DFT results

4-cation-layer unsupported (101) slab of anatase TiO2 (space group I41/amd), bare surfaces / one-shot HSE06 on r²SCAN+rVV10 orbitals and geometries (remark: not checked against measurements; these methods wrongly put other TiO2 phases below rutile) / relative energy E_rel (bulk P42/mnm rutile = 0) 83.2 meV per cation / excess energy of the underlying bulk polymorph over bulk rutile (P42/mnm) -90.5 meV per cation